Calculated properties

Calculations on SiH$_{2}$I$_{2}$(ads) on NbSi$_{2}$(10$\bar{1}$2) with Si termination and a precoverage of 13.7 Si/nm² (1.53 nm² surface supercell) with rev-vdW-DF2 (remark: the layer has a lower arrangement that the search missed) yield a maximum I-Si bond length within the adsorbate of 2.47 Å and a Si–H bond distance in the adsorbate of 1.49 Å.